r²SCAN run on NiPdSi2 (Pmc21), Pd_Ni^{×} defect, 32-atom cell finished: electronic DOS in a window of about ±0.4 eV centered on the Fermi energy = 0.266 states/eV per atom
PBEsol run on IrNa4O4 (I4/m), (001) slab, 7.0 Å film finished: mean NN distance = 2.077 Å, slab thickness between the outermost nuclei = 4.740 Å, shortest interatomic distance d_min = 1.913 Å